triclinic ordered Hf₀.₅Ti₀.₅S₃ (space group P-1, No. 2), carriers: electrons
functional: HSE06
HSE06 minimum same-k energy spacing from the lowest conduction band to the next near the conduction band minimum (up to 5 eV): 0.43 eV
limited conduction-band DOS effective mass from HSE06: 0.91 m_e

rhombohedral As₄CaGa₂Si₂ (space group R-3m, No. 166), carriers: electrons
functional: HSE06
HSE06 minimum same-k energy spacing from the lowest conduction band to the next near the conduction band minimum (up to 5 eV): 0.32 eV
limited conduction-band DOS effective mass from HSE06: 0.65 m_e